gaseous AlMe(OtBu), name: (tert-butoxo)(methyl)aluminium by B2GP-PLYP-D3(BJ)//ωB97X-D3(BJ) (remark: not checked against measurements) -> vertical ionization energy 6.99 eV, adiabatic ionization energy 6.12 eV, vertical electron affinity 0.67 eV, adiabatic electron affinity 0.97 eV, anion vertical detachment energy 1.22 eV
bare TiN(100) versus amorphous SiO2 with 4.1 OH per nm², initial uptake of MoOCl4 after the inhibitor acetylacetone (enol) (100 Pa; a layer with a one-molecule gap in each cell wherever it stays), precursor pressure of 10 Pa by transition-state theory on r2SCAN+rVV10 (no better than guessing on published processes) (remark: this method missed its lab check on sticking probabilities; first steps on ideal surfaces, not a film's selectivity; one patch of a glass that a learned potential made; the slab has a lower form; this approach missed its lab check on selectivity; uptake on TiN(100) may be too high) -> log10 of the uptake rate on TiN(100) over that on SiO2 (250 °C) 1.2, log10 of the uptake rate on TiN(100) over that on SiO2 (400 °C) 1.8, log10 of the uptake rate on TiN(100) over that on SiO2 (550 °C) 2.3
2×1-reconstructed Si0.5Ge0.5(100) surface, one H per dimer atom, etch step (*Ge)2GeF2 + HF(g) → (*Ge)GeF3 + *GeH (HF breaking the Ge-Ge back bond; once the site has reacted with 1 HF), 1.22 nm^2 surface supercell by HSE06-D3(BJ)//r2SCAN+rVV10 (remark: not checked against measurements; one random arrangement of the alloy) -> adsorption energy before reaction (negative if bound) -0.40 eV, reaction energy (from the separated reactants to the product) 0.05 eV
O vacancy with added N near the amorphous Al2O3/amorphous InGaZn4O7 interface, 1.0 Å from interface 1 on the amorphous InGaZn4O7 side by HISS (remark: one site in one model; a lower structure may be missing; includes a wider rearrangement of the stack; not checked against measurements) -> binding energy (positive if bound) relative to a free N atom (charge +2 before and after) 2.24 eV, binding energy (positive if bound) relative to a free N atom (Fermi level at the VBM of amorphous InGaZn4O7) 3.58 eV, binding energy (positive if bound) relative to a free N atom (Fermi level at mid-gap of amorphous InGaZn4O7) 2.24 eV
amorphous InGaZnO4, O atom (bonded to 1 In, 1 Ga and 2 Zn; 2.71 Å from the defect) at interstitial H (charge -1; as H on metal; nearest metals In at 1.7 Å, Ga at 2.4 Å, In at 2.6 Å, In at 3.1 Å and In at 3.2 Å) by LAK on r2SCAN geometries (remark: such values missed their lab check; a learned potential made the glass; usually not the lowest form at this charge) -> quadrupole coupling C_Q of ¹⁷O 1.68 MHz
amorphous SiO2 surface bearing 4.1 Si-CH3 groups per square nanometer, etch step (*O)3Si(CH3) + H2O(g) → (*O)3Si(OH) + CH4(g) (H2O replacing CH3), reaction site: Si, initial bonds to O: 1.61, 1.64 and 1.66 Å, to C: 1.84 Å, bond broken: 1.84 Å, cell area: 1.45 nm² by r2SCAN+rVV10 (remark: one patch of a glass that a learned potential made; one site of one small amorphous model) -> zero-point correction to the activation barrier (from the adsorbed state) -0.09 eV, zero-point correction to the transition-state energy (relative to the separated reactants) -0.03 eV, zero-point correction to the adsorption energy before reaction 0.06 eV
wurtzite AlN with 8.33% Ca and 8.33% Zr on the cation sublattice, film orientation (0001), +3% biaxial strain, single quasi-random Al40Ca4Zr4N48 supercell, mono-domain by DFT (r2SCAN) (remark: not checked against measurements) -> piezoelectric constant e33 2.42 C/m², piezoelectric constant e31 -0.45 C/m², piezoelectric constant e15 -0.13 C/m², piezoelectric constant e31,f of a clamped film -1.62 C/m²
cubic BAs, Ni in an interstitial position, neutral charge state by HSE06 (partly with r2SCAN force constants) + T-matrix and Boltzmann transport (remark: the same calculation in r2SCAN missed its lab check) -> lattice thermal conductivity at 300 K (1e17 defects/cm³) 1610 W/(m K), lattice thermal conductivity at 300 K (1e18 defects/cm³) 1490 W/(m K), lattice thermal conductivity at 300 K (1e19 defects/cm³) 891 W/(m K), lattice thermal conductivity at 300 K (1e20 defects/cm³) 236 W/(m K), lattice thermal conductivity at 300 K (1e21 defects/cm³) 56.8 W/(m K)
EtCpH on Ni(111), EtCpH: 1-ethylcyclopentadiene by optB88-vdW//rev-vdW-DF2 (remark: the same calculation in rev-vdW-DF2 missed its lab check on binding energies) -> harmonic free energy of adsorption at 10 Pa (200 °C) -0.37 eV, harmonic free energy of adsorption at 10 Pa (300 °C) -0.08 eV, harmonic free energy of adsorption at 10 Pa (400 °C) 0.20 eV
bare tungsten(110), HfCl4 adsorbed on a full inhibitor layer of butanoic acid (bound by nPrCOOH → C4H7O* + O* + ½ H2; 4.0 per nm²), 1.48 nm² supercell, gas pressure 10 Pa by transition-state theory on rev-vdW-DF2//r2SCAN+rVV10 (remark: not checked against measurements; with estimated vibrations) -> log10 of the equilibrium fractional coverage by the intact molecule, ignoring reactions (250 °C) -6.0
gas-phase ion-pair formation e⁻ + SnMe3(dmae) → SnMe2(dmae)⁺ + CH3⁻ + e⁻, dmae: 2-dimethylaminoethoxo by PBE0-D3(BJ)//ωB97X-D3(BJ) (remark: not checked against measurements) -> thermochemical threshold energy at 0 K 7.72 eV
clean (111) surface of copper, Br atom (bonded to 3 Cu of the surface) of reacted SiBr4 (split into Br3Si (on Cu) and Br (on Cu)), adsorbed at a surface density of 1.14 × 10¹⁴ per cm² by RPBE ΔSCF on r2SCAN+rVV10 geometries (remark: its lab check passed, but had no case like this; other products may be lower) -> core-level Br 3d5/2 binding energy (from the Fermi level, calibrated to one measured line) 68.82 eV
CoSi (space group P2_13, no. 198), freestanding 0.66-nm-thick (100)-oriented thin film, 12 atomic layers, Co/Si termination on both surfaces, each cut 0.87 Å above the next Co/Si layer, ordered F adlayer on the top surface at 5.2 atoms/nm², T = 300 K, transport along the lower-conductance in-plane <100> direction by RPBE on rescaled r2SCAN geometries (remark: not checked against measurements; functionals differ widely on its moments) -> ballistic conductance per width 1.86 G₀/nm, ballistic conductance per cross-sectional area 0.216 ×10¹⁵ S/m², ratio to the bulk's ballistic conductance per area 2.86, ratio to the bulk's conductivity (at the same constant relaxation time) 2.66, share of the ballistic conductance in the majority spin channel 87 %
amorphous mixed oxide of indium, gallium and zinc in the atomic proportions 2:1:2, O atom (neighbours In at 2.13 Å (which has 5 O), In at 2.20 Å (6 O), In at 2.22 Å (5 O), In at 2.52 Å (6 O); 2.34 Å from the defect) at an O vacancy (charge +2; the missing O was bonded to 3 In and 1 Zn; nearest metals In at 2.1 Å, Zn at 2.1 Å, In at 2.3 Å, In at 2.7 Å and In at 3.3 Å) by LAK ΔSCF on r2SCAN geometries (remark: not checked against measurements; a learned potential made the glass; without the cell's charged background, about 0.2 eV higher per unit of positive charge) -> core-level O 1s binding-energy shift (relative to its element's mean in the defect-free film) -0.48 eV
the aqueous equilibrium [WO2(C6H4O2)(OH)(H2O)]⁻ ⇌ [WO3(C6H4O2)(H2O)]²⁻ + H⁺, ligand, in any protonation state: catecholate by r2SCAN-D4/SMD//B3LYP-D4 with 12 explicit outer waters (remark: the same calculation in ωB97M-V/SMD missed its lab check; the method's mean absolute error on like measurements is 2.6 log units) -> pKa at 25 °C 5.5
gas-phase ion-pair formation e⁻ + BH2(OSiMe3) → BH(OSiMe3)⁺ + H⁻ + e⁻ by r2SCAN-D4//ωB97X-D3(BJ) (remark: not checked against measurements) -> thermochemical threshold energy at 0 K 9.24 eV
H-terminated Si(110) (one H per top Si atom) with 7.2 H per nm² replaced by Cl, removal of one surface atom as SiCl2(g), 1.25 nm^2 surface supercell by r2SCAN+rVV10 (remark: not checked against measurements; an upper bound) -> removal energy (at the easiest site found, with any ligands taken from the surface) 4.13 eV
product complex of the gas-phase reaction Ru(C2H5)Cp(CO)2 + SiH(OSiH3)3 → RuHCp(CO)2 + Si(OSiH3)3(CH2CH3), singlet; second reactant: a molecular model of a hydride; surface modeled: silica by ωB97X-D3(BJ) -> entropy at 298 K and 1 bar relative to the separated reactants -177.1 J/(mol K), total Hirshfeld charge on the first reactant's atoms 0.08 e
isolated neutral V–Pb diatomic system, classical trajectories on the repulsive branch of the lowest potential curve found, at the stated c.m. energy by scalar-relativistic r2SCAN (remark: not checked against measurements) -> momentum-transfer cross section (at 100 eV) 4.92 Å², momentum-transfer cross section (at 300 eV) 3.02 Å², momentum-transfer cross section (at 1000 eV) 1.64 Å², momentum-transfer cross section (at 3000 eV) 0.882 Å²
CrB-type SrGe (space group Cmcm), axes c < a < b by r2SCAN + Boltzmann transport with electron-phonon scattering (remark: this method missed its lab check on Hall coefficients for a constant mean free path; so anisotropic that a polycrystal's value can lie far from the mean) -> ordinary weak-field Hall coefficient at 295 K (negative if electron-like) (field along a) -12.3 ×10⁻¹⁰ m³/C, ordinary weak-field Hall coefficient at 295 K (negative if electron-like) (field along b) 11.5 ×10⁻¹⁰ m³/C, ordinary weak-field Hall coefficient at 295 K (negative if electron-like) (field along c) -15.3 ×10⁻¹⁰ m³/C, ordinary weak-field Hall coefficient at 295 K (negative if electron-like) (averaged over directions) -5.37 ×10⁻¹⁰ m³/C, phonon-limited Hall mobility at 295 K (from the means over directions) 15 cm²/(V s)
a-HfO2 slab with 6.7 surface OH per nm², reaction [C4H9S]* + MoCl5 → Cl* + [C4H9S]MoCl4 at a full inhibitor layer of butanethiol (bound by BuSH + OH* → C4H9S* + H2O; 3.3 per nm²), less one molecule per cell,, 1.19 nm² supercell, gas pressure 10 Pa by transition-state theory on rev-vdW-DF2//r2SCAN+rVV10 (remark: not checked against measurements; from a constrained structure, not a true saddle; in the adsorbed product the ligand only bridges to the surface; one patch of a glass that a learned potential made; the products lie above the transition state; with estimated vibrations) -> log10 of the net rate per site in s⁻¹, ignoring competing reactions (250 °C) 4.1, log10 of the net rate per site in s⁻¹, ignoring competing reactions (400 °C) 4.0, log10 of the net rate per site in s⁻¹, ignoring competing reactions (550 °C) 3.5
amorphous Si3N4 with 4.3 NH2 and 4.3 NH per nm², reaction N-H* + SiCl4 → N-SiCl3* + HCl, 1.16 nm² cell, gas at 10 Pa by transition-state theory on HSE06-D3(BJ)//r2SCAN+rVV10 (remark: r2SCAN+rVV10 missed its lab check on sticking probabilities; includes a surface proton's move; its edge-sharing tetrahedra may be unusually reactive; one patch of a glass that a learned potential made; the adsorbed by-product has given its proton to another atom; the slab has a lower form) -> log10 of the net rate per site in s⁻¹, ignoring competing reactions (150 °C) 4.0, log10 of the net rate per site in s⁻¹, ignoring competing reactions (250 °C) 4.2, log10 of the net rate per site in s⁻¹, ignoring competing reactions (350 °C) 3.9, log10 of the net rate per site in s⁻¹, ignoring competing reactions (450 °C) 3.5
electron-attachment-induced cleavage of vapor-phase SiH2Cl2 into neutral SiHCl2 and the atomic hydrogen anion by PBE0-D3(BJ)//ωB97X-D3(BJ) (remark: not checked against measurements) -> thermochemical threshold energy at 0 K 3.09 eV
SiCl2F2(a) → SiClF2(a) + Cl(a) on the Si-terminated (112) face of the tetragonal polymorph of WSi2 by RPBE//rev-vdW-DF2 (remark: not checked against measurements) -> reaction energy (each species adsorbed separately) -1.29 eV